Simulation summary

formula & symmetry & case & experiment & method & remark & result \\
\hline
the aqueous cleavage of the Si-O bond of Si(OH)3-OC(O)CH3 (a cluster model of deposited SiO2) by water & - & 3 further explicit waters, in pure water, associative path & - & ωB97M-V/SMD//B3LYP-D4 & this method missed its lab check & ΔG of the reactant complex vs. separated reactants (25 °C) 8.7 kJ/mol; Gibbs energy of activation Δ‡G for TS1 measured from the isolated reactants (formation of the Si-O bond, 25 °C) 38.1 kJ/mol; free energy ΔG of the reaction intermediate referenced to infinitely separated reactants (adduct, 25 °C) 28.5 kJ/mol; relative free energy of the product complex (PC) at 25 °C, with the sum of the isolated reactants set to zero -7.3 kJ/mol \\
the aqueous cleavage of the Ga-As bond of GaCl2(H2O)-AsH2 (a cluster model of GaAs) by OH⁻ & - & 3 further explicit waters, etchant at 1 mol/L, hydrolysis & - & LC-ωPBE-D3(BJ)/SMD//B3LYP-D4 & this method missed its lab check; the metal has fewer neighbors than in many solids, so may react far more easily than its film; the metal may hold too few waters; ωB97M-V's barriers on metals are below measured ones & log10 of the per-bond transition state theory rate in s⁻¹ at 25 °C in 1 M etchant -6.2 \\
HfO2:Lu (Pca2₁, 6.25% cation-site substitution, 1.56% of O sites vacant for charge balance) & - & (111) thin film under -2% biaxial strain, one quasirandom Hf30Lu2O63 supercell & - & PBEsol & not checked against measurements & calculated bandgap energy (counting any defect levels) 3.34 eV \\
M-phase (P21/c) Hf0.5Zr0.5O2 (001) film with 2 layers of metal ions and vacuum on both sides & - & Hf and Zr occupying alternate planes, relaxed in-plane cell vectors, as-cleaved areas used, adsorbate-free & - & r2SCAN+rVV10 & not checked against measurements; the film left that phase as it relaxed, and what it became depends on the search & stabilization from relaxing the in-plane cell 500.8 meV per cation \\
Ag & Fm-3m, no. 225 & Sn_Ag at the 1/2⟨110⟩ edge dislocation, Burgers vector b = 1/2⟨110⟩, ξ = ⟨112⟩, glide on (111), linear defect density of 1 per 9.9 Å & - & PBEsol & - & nearest-neighbor distance of Sn in the bulk 2.90 Å; q_Löwdin(Sn), bulk -0.98 e \\
amorphous In-Ga-Zn oxide (In:Ga:Zn = 1:4:1) & - & Zn atom (bonded to 5 O; 3.19 Å from the defect) at interstitial H (charge -1; as H on metal; nearest metals Ga at 1.7 Å, Ga at 1.8 Å, Ga at 2.7 Å, Ga at 2.9 Å and Zn at 3.2 Å) & - & HSE06 on r2SCAN geometries & such values missed their lab check; a learned potential made the glass; usually not the lowest form at this charge & C_Q (e²qQ/h) of ⁶⁷Zn 16.3 MHz \\
quartz (SiO2) & P3_221, no. 154 & substitutional sulfur on the oxygen site, C1 geometry, q = +1 & - & HSE06 at r2SCAN's lattice & - & average distance between the defect S atom and 2 neighboring Si atoms 2.176 Å \\
adsorbate-free Cu (111) facet & - & C atom (bonded to 2 H, N and C; one of 2 alike) of intact adsorbed SiH3(NEt2), surface coverage 1.14 nm⁻² & - & PBEsol ΔSCF on r2SCAN+rVV10 geometries & its lab check passed, but had no case like this & C 1s core-level binding energy (CLBE, Fermi-level reference, aligned to one measured peak) 285.63 eV \\
diamond cubic Si & Fd-3m & Bi on Si's site, charge 0, spin 1/2, about Td symmetry, nucleus: Bi with 4 Si at 2.63 Å, part of the defect, 2.63 Å from the atom with the most spin & - & r2SCAN on HSE06 geometries & the cell is far too small for this state; the isotropic part lacks core polarization & isotropic hyperfine constant a_iso of bismuth-209 3253 MHz; anisotropic ²⁰⁹Bi hyperfine constant b (A∥ = a + 2b) 0.00 MHz \\
amorphous In-Ga-Zn-O (In:Ga:Zn = 2:1:2) & - & Ga atom (bonded to 4 O; 3.36 Å from the defect) at an O vacancy with one H 2.2 Å away (charge -1; as H on metal; the missing O was bonded to 3 In and 1 Ga; the metals nearest to the vacant site are Ga at 1.6 Å, In at 2.2 Å, In at 2.5 Å, In at 2.5 Å and Ga at 3.4 Å) & - & LAK on r2SCAN geometries & such values missed their lab check; a learned potential made the glass; it may ionize in a larger cell; metals trap two of the electrons, and in HSE06 such forms are almost never as stable as charge +1 & ⁷¹Ga quadrupolar coupling constant C_Q 15.6 MHz \\
otherwise H-covered Ge(110) & - & band of the bend of GeH bonded to three Ge (2 modes per cell) beside the reacting site before the step AsH3(g) → AsH2* + H* (at two bonded surface atoms (bare Ge and bare Ge)), 1.4 nm² cell & - & r2SCAN+rVV10 & not checked against measurements & absolute IR intensity A per cell (E-field perpendicular to the surface) 1.5 km/mol \\
M-phase (P21/c) ZrO2 (001) film with 6 layers of metal ions and vacuum on both sides & - & 2×1 cell, bare, doped with 1 N for O and 1 F for O per 54 Å² cell, dopants in the middle layers & - & r2SCAN+rVV10 & not checked against measurements; the k-mesh can miss a band edge & surface ionization potential on the side where the vacuum level lies higher 7.88 eV; ionization energy of the surface with the lower vacuum level 7.75 eV; electron affinity referenced to the higher of the slab's two vacuum levels 3.95 eV; electron affinity of the surface with the lower vacuum level 3.82 eV; calculated bandgap energy (counting any surface states) 3.93 eV \\
(40-43)-oriented Co surface & P6_3/mmc, no. 194 & unreconstructed stepped surface, (10-11) terraces with closely spaced top two planes, edge termination second lowest in PBEsol energy, with 6-fold coordinated Co as its least coordinated atom & Co (Fm-3m): mean surface energy 1.95 J/m² (solid at melting point) & RPBE on rescaled PBEsol geometries & not checked against measurements & surface formation energy 2.27 J/m^2 \\
4H-SiC & P63mc & N on C's site next to O on C's site, on the hexagonal site of C and the hexagonal site of C, net spin 1 μB at charge +2 and 0 μB at charge +1, in a metastable form at charge +1 & - & HSE06 & the pair isn't bound at some charges; such energies were too low in their lab check & Eem^vert (e⁻ capture, initial q = +2) 0.75 eV; vertical photoionisation energy for electron release from charge state +1 2.46 eV; vertical emission energy for radiative hole capture at charge state +1 0.68 eV; vertical hole photoionization energy of the defect in charge state +2 2.39 eV \\
hydroxylated α-Al2O3(1-102), with 4.1 terminal OH and 4.1 bridging OH per nm² & - & etch step HF(g) → F (on 1 Al) + H (on 1 O) (HF splitting its H-F bond, starting over Al and O), 1.22 nm² cell & - & r2SCAN+rVV10 & charges from the smooth valence density & combined Bader charge of the atoms originally in the gas phase, with the products still adsorbed -0.20 e \\
amorphous In-Ga oxide (In:Ga = 1:2) & - & Ga atom (bonded to 4 O; 3.05 Å from the defect) at an O vacancy holding two H (charge 0; as two H on metals; the missing O was bonded to 2 Ga; nearest metals Ga at 1.7 Å, Ga at 1.9 Å, Ga at 2.6 Å, In at 3.4 Å and In at 3.5 Å) & - & r2SCAN & such values missed their lab check; a learned potential made the glass; includes a lasting rearrangement of the glass & ⁷¹Ga quadrupolar coupling constant C_Q 11.2 MHz; electric field gradient asymmetry parameter 0.70 \\
reaction SiI2OC(CH3)(CHC(CH3)(O))* → SiIOC(CH3)(CHC(CH3)(O))* + I* on Ni/Si-terminated NiSi(010) (axes b < a < c) & - & - & - & harmonic transition-state theory on rev-vdW-DF2 & this method missed its lab check on barriers; the barrier may be too low, as DFT didn't follow the whole path & log10 of the forward rate constant in s⁻¹ at 200 °C 10.2; log10 of the forward rate constant in s⁻¹ at 300 °C 10.6; log10 of the forward rate constant in s⁻¹ at 400 °C 10.9; common logarithm of the rate constant of the back reaction in s⁻¹ per site, at 300 °C and unit coverages 4.1 \\
InGaZnO4 in a low-density amorphous state at 5.53 g/cm³ & - & Zn atom (bonded to 4 O; 3.72 Å from the defect) at an O vacancy holding one H (charge -1; as H on metal; the missing O was bonded to 3 In and 1 Zn; nearest metals Zn at 2.1 Å, In at 2.3 Å, In at 2.5 Å, In at 2.5 Å and In at 2.8 Å) & - & HSE06 on r2SCAN geometries & such values missed their lab check; a learned potential made the glass; it may ionize in a larger cell; metals trap two of the electrons, and in HSE06 such forms are almost never as stable as charge +1 & C_Q (e²qQ/h) of ⁶⁷Zn -29.2 MHz \\
gaseous MnCp(CO)(NH3) & - & name: ammine(carbonyl)(cyclopentadienyl)manganese & - & ωB97M-V//ωB97X-D3(BJ) & the singlet is spin-contaminated, so the true gap is probably about twice this; a ground state's spin is unsure & S–T gap E_singlet − E_triplet (without ZPVE) 0.35 eV \\
an S vacancy with added H near the interface of h-BN on monolayer MoS2 & - & 1.5 Å into the monolayer MoS2 from interface 1 & - & r2SCAN+rVV10 & one site in one model; the defect moves or rebonds away from this site; includes a wider rearrangement of the stack; not checked against measurements & energy of the passivation reaction with H2 molecules as the atom reservoir, Fermi level at the mid-gap of monolayer MoS2, exothermic < 0 -0.36 eV \\
c-BP & - & interstitial manganese, using elemental reference phases for the atomic chemical potentials & - & r2SCAN with HSE06 band edges & a lower state may be missing; not checked against measurements & E_form (EF at midgap) 3.75 eV; preferred defect charge q with the electron chemical potential at mid-gap 0.00 e \\
amorphous Ga-Zn oxide (Ga:Zn = 2:1) & - & O atom (bonded to 2 Ga; 2.51 Å from the defect) at interstitial H (charge -1; as H on metal; nearest metals Ga at 1.6 Å, Ga at 2.5 Å, Ga at 2.9 Å, Ga at 3.0 Å and Ga at 3.2 Å) & - & r2SCAN & not checked against measurements; a learned potential made the glass; usually not the lowest form at this charge; without the cell's charged background, about 0.2 eV higher per unit of positive charge; with the core hole its sign may differ & ΔEB(O 1s, initial state) with respect to the pristine-film O average -1.05 eV; initial-state contribution to the O 1s binding energy shift, referenced to the same atom with no defect present -0.21 eV \\
Al4Sb3As & P-43m, no. 215 & substitutional fluorine on the arsenic site, ordered alloy & - & HSE06 & spin-orbit coupling matters here, and is left out & (2+/0) charge transition level above the VBM 0.47 eV; (2+/0) charge transition level below the CBM 0.96 eV \\
O vacancy with 2 neighboring O replaced by 2 N, near the a-SiO2/a-InGaZnO4 interface & - & 6.4 Å from interface 1 on the amorphous InGaZnO4 side & - & HSE06 & one site in one model; shallow levels aren't counted; the defect moves or rebonds away from this site; a nearby site is lower; a lower state of another sort isn't counted; includes a wider rearrangement of the stack; a more oxidized form may be more stable & stable charge state at the VBM of amorphous InGaZnO4 6 e; thermodynamically stable charge state for EF at the a-InGaZnO4 CBM 0.00 e \\
h-BN & - & complex of a nitrogen-on-boron antisite and a boron vacancy defect, charge state +1, total spin S = 1, near-C₂ᵥ symmetry, experimental lattice constants & - & HSE06 & - & total spin-up minus spin-down population of the B atoms 0.27 electrons; total spin-up minus spin-down population of the N atoms 1.73 electrons \\
the gas-phase silylation VOCl3 + SiHCl3 → VO(SiCl3)Cl2 + HCl & - & - & - & CCSD(T)//ωB97X-D3(BJ) & not checked against measurements; a species has a lower, rearranged form & reaction enthalpy ΔHr (298 K) 100.7 kJ/mol \\
vacancy on the Si site with added H near the HfO2/Si(001) interface & - & interface 1 (HfO2 on the upper Si(001) face), 3.1 Å into the Si & - & HSE06 & one site in one model & net spin moment, q = 0 1 μ_B; nearest-neighbor distance of the H atom, to Si, charge state 0 1.496 Å; atomic charge of H in the intrinsic atomic orbital basis, charge state 0 -0.09 e; highest Hirshfeld atomic spin density, on Si, q = 0 0.57 μ_B \\
hydroxylated monoclinic HfO2(-111) slab carrying 2.3 bridging and 2.3 terminal OH groups per square nanometer & - & band of the bend of OH bonded to Al and Hf (the higher in wavenumber of 2 such; one mode per cell) at the reacting site after the step O-H* + AlMe3 → O-AlMe2* + CH4, cell area 1.3 nm² & - & rev-vdW-DF2 & such values missed their lab check in r2SCAN+rVV10; the product may have lower forms & harmonic vibrational frequency 947 cm⁻¹ \\
atomic I adsorbed on Co/Si-terminated CoSi(100) precovered with 2.6 acac per nm² & - & 1.56 nm² cell, acac: acetylacetonate & - & r2SCAN+rVV10//rev-vdW-DF2 & the same calculation in rev-vdW-DF2 missed its lab check on clean surfaces; the layer rearranges into a higher form than its reference, and a lower one may exist; the slab's lower magnetic state isn't used; the clean surface's cell may differ in width & adsorption energy difference from the bare surface (positive if weaker) 0.52 eV \\
reaction Ru(CH2CHCH2)2(cod)* → Ru(CH2CHCH2)(CH2CHCH)(cod)* + H* on Ru(0001) precovered with 7.5 O per nm² & - & 1.59 nm² cell, cod: 1,5-cyclooctadiene & - & harmonic transition-state theory on RPBE//rev-vdW-DF2 & any barrier to entering the layer is left out; may be too fast, as any rise to the separated fragments isn't counted & log₁₀ of the reaction probability per gas-surface collision at 300 °C, without blocking by the layer -13.6 \\
initially bare InP(110), after adsorbing 5.4 Cl per nm² & - & removal of one surface atom as InCl3(g), 1.47 nm² cell & - & rev-vdW-DF2//r2SCAN+rVV10 & not checked against measurements; a rebuilt layer, which a real surface needn't reach; an upper bound & lowest-energy removal cost among the sites examined, any ligands taken off the surface 3.68 eV \\
a 4-atom Bi cluster on Mo(110), with half a layer of O in threefold hollows (2×1) & - & lowest heaped or upright form & - & r2SCAN+rVV10 & - & smallest Bi-Bi separation within the cluster 2.99 Å; shortest distance to a surface Mo atom 2.95 Å; net Bader charge of the cluster 0.27 e; μ_spin(cluster), Hirshfeld 0.0 μ_B; binding energy of the cluster to the surface, relative to the free cluster in the same frozen geometry (positive if bound) 3.50 eV \\